r2SCAN+U run on Y2ZnMn4Te4O24 (P-1) finished: density = 5.44 g/cm³, signed distance to the hull of all other phases (positive above) = 4 meV/atom
r²SCAN run on Sc4Hf4C7 (P2/m) finished: density = 7.97 g/cm³, signed distance to the hull of all other phases (positive above) = 49 meV/atom, cohesive energy of the solid = 7.15 eV per atom, total DOS at the Fermi energy = 0.24 per eV per atom
HSE run on orthorhombic NbO(PO4) (Pnma) finished: calculated minimum direct band gap = 3.76 eV
r²SCAN run on Heusler Pd2TiAl (Fm-3m) finished: density = 7.98 g/cm³, signed distance to the hull of all other phases (positive above) = -28 meV/atom, cohesive energy of the solid = 4.89 eV per atom, total DOS at the Fermi energy = 0.82 per eV per atom
r²SCAN run on TiRu2OsAl2 (1 0 0) surface (Cmmm) (remark: on (100), next to Al, Os and Ru) finished: r2SCAN dissociative adsorption energy of N2 (adjacent fragments) = 0.01 eV
r²SCAN run on Ti3WN5 (P3m1) finished: K0 = 309 GPa
r2SCAN+U+rVV10 run on AgMnVO4 (Pnma) finished: density = 5.34 g/cm³, signed distance to the hull of all other phases (positive above) = 17 meV/atom
r²SCAN run on Na6Ca4(O2)(SO4)6 (P1) finished: density = 2.84 g/cm³, signed distance to the hull of all other phases (positive above) = 16 meV/atom, cohesive energy of the solid = 4.68 eV per atom